When Rb2PdBi2 (Cmcm) is calculated with r2SCAN+rVV10, the energy above the convex hull is 0.0 meV/atom, the cohesion energy is 2.70 eV/atom, the D_calc is 6.37 g/cm³ and the ΔEf with SOC is -0.453 eV/atom.